formula  space group  functional  formation energy per atom [eV atom⁻¹]  observed
ordered In0.25Sc0.25Al0.5N  R-3m, No. 166  DFT-PBE  -0.90  -
A15 V3Sn  Pm-3n, No. 223  DFT-PBEsol  -0.12  formation enthalpy -0.173 eV/atom (cubic, 298 K)